## In4TeSeS2 in P3m1
r2SCAN+D3(BJ) results
volume: 29.4 Å³/atom

## zinc-blende AlP, (110) plane strained biaxially by +1%, remaining dimensions unchanged
GW (G₀W₀@PBE) results
computed band gap: 2.31 eV
observed: unstrained AlP (F-43m): band gap 2.45 eV (300 K, indirect)